Compound, System, Functional, Remark, Result
amorphous Ga2O3, "Ga atom (neighbours O at 1.80, 1.85, 1.88 and 1.93 Å; nearest metal Ga at 2.98 Å; 7.28 Å from the defect) at an O vacancy (charge +1; the missing O was bonded to 3 Ga; nearest metals Ga at 1.9 Å, Ga at 2.2 Å, Ga at 3.1 Å, Ga at 3.1 Å and Ga at 3.2 Å)", HSE06 on r²SCAN geometries, a learned potential made the glass; this form is never the stable one in HSE06, integrated s spin density within the atom's PAW sphere 0.012 electrons; spin-up minus spin-down p occupancy of the atom's PAW sphere 0.013 electrons; on-site d spin population (PAW sphere) 0.003 electrons
"In-Ga-Zn oxide (amorphous, 2:3:1 metal atomic ratio)", "O atom (neighbours Ga at 1.87 Å (which has 4 O), In at 2.10 Å (4 O), In at 2.25 Å (6 O); 3.1 Å from the defect) at an O vacancy with one H 3.3 Å away (charge 0; as H on metal; the missing O was bonded to 2 In, 1 Ga and 1 Zn; the metals nearest to the vacant site are In at 1.9 Å, In at 2.0 Å, In at 2.6 Å, In at 2.8 Å and Ga at 3.4 Å)", HSE06 on r²SCAN geometries, a learned potential made the glass; this form is never the stable one in HSE06, integrated s spin density within the atom's PAW sphere 0.009 electrons; spin-up minus spin-down p occupancy of the atom's PAW sphere 0.082 electrons
low-density a-InGaZnO4 (ρ = 5.53 g/cm³), "In atom (neighbours O at 2.08, 2.16, 2.17, 2.22, 2.27 and 2.30 Å; nearest metal Zn at 3.01 Å; 4.14 Å from the defect) at an O vacancy with one H 2.1 Å away (charge 0; as H on metal; the missing O was bonded to 2 In and 1 Zn; the metals nearest to the vacant site are In at 2.1 Å, In at 2.1 Å, Zn at 2.4 Å, Zn at 3.6 Å and Zn at 3.6 Å)", LAK on r²SCAN geometries, a learned potential made the glass; the structure isn't a minimum in HSE06; it may ionize in a larger cell; this form is never the stable one in HSE06, integrated s spin density within the atom's PAW sphere 0.005 electrons; spin-up minus spin-down p occupancy of the atom's PAW sphere 0.003 electrons; on-site d spin population (PAW sphere) 0.001 electrons
amorphous ternary oxide containing gallium and zinc in a mole ratio of 1 to 5, "H atom (neighbours Ga at 1.58 Å (which has 3 O), Zn at 1.76 Å (3 O); nearest O at 2.44 and 2.60 Å) at an O vacancy holding one H (charge 0; as H on metal; the missing O was bonded to 2 Ga and 1 Zn; nearest metals Ga at 1.8 Å, Ga at 1.8 Å, Zn at 1.9 Å, Zn at 3.3 Å and Zn at 3.4 Å)", HSE06 on r²SCAN geometries, a learned potential made the glass; it may ionize in a larger cell; this form is never the stable one in HSE06, integrated s spin density within the atom's PAW sphere 0.025 electrons
amorphous ternary oxide containing gallium and zinc in a mole ratio of 1 to 2, "H atom (neighbours Ga at 1.70 Å (which has 3 O), Zn at 1.74 Å (2 O); nearest O at 2.56 and 2.90 Å) at an O vacancy holding one H (charge 0; as H on metal; the missing O was bonded to 2 Ga and 1 Zn; nearest metals Zn at 1.6 Å, Ga at 1.9 Å, Ga at 2.1 Å, Zn at 3.1 Å and Zn at 3.5 Å)", HSE06 on r²SCAN geometries, a learned potential made the glass; this form is never the stable one in HSE06, integrated s spin density within the atom's PAW sphere 0.025 electrons